Simulation summary

| crystal | space group | system | theory | remark | result |
|---|---|---|---|---|---|
| Al | Fm-3m | N-O pair (interstitial N and interstitial O), 108-site supercell | PBEsol on rescaled r2SCAN geometries | not checked against measurements; takes r2SCAN's k-mesh correction, which is too large for this functional; the interaction reaches far, so further shells and periodic images may matter | binding energy Eb in the most energetically favorable arrangement identified (positive values indicate attraction) 0.321 eV |
| gaseous Cu(OH)2⁺ | - | triplet, cation of: dihydroxocopper | ωB97X-D3(BJ) | - | ZPE correction 0.629 eV; lowest harmonic vibrational frequency 99 cm^-1; maximum harmonic wavenumber ν̃_max 3717 cm^-1 |
| bare Rh(111) | - | Br atom (bonded to 3 Rh of the surface; one of 2 alike) of reacted Br2 (split into 2 × Br (on Rh)), coverage 1.01 per nm² | r2SCAN+rVV10 | other products may be lower | shortest Br–Rh bond length to the surface 2.53 Å; distance from Br to the farthest surface Rh atom bonded to it 2.56 Å; height above the topmost non-hydrogen atom of the adsorbate-free surface 2.0 Å |
| BaCu₂P₄ | #70 | r2SCAN-relaxed structure, a < b < c | hybrid DFT (HSE06) | its Fermi surface is small, so slight doping could change this greatly | G/A (ballistic) across (001) 0.0255 ×10¹⁵ S/m²; G/A (ballistic) across (100) 0.0232 ×10¹⁵ S/m²; G/A (ballistic) across (010) 0.0254 ×10¹⁵ S/m²; G/A (ballistic) across (110) 0.0245 ×10¹⁵ S/m²; G/A (ballistic) across (101) 0.0236 ×10¹⁵ S/m²; G/A (ballistic) across (011) 0.0258 ×10¹⁵ S/m² |